DFT results

Q: What does r²SCAN give for interstitial H in amorphous InGaZnO4 (charge +1, as a hydroxyl whose O is bonded to Ga at 1.90 Å, In at 2.17 Å, with the next O 2.0 Å from H) (remark: a learned potential made the glass; this method's wavenumbers just missed their lab check)?
A: The harmonic O-H stretch wavenumber is 3434 cm-1, the O-H bond length is 0.981 Å and the Bader charge of H is 0.61 e.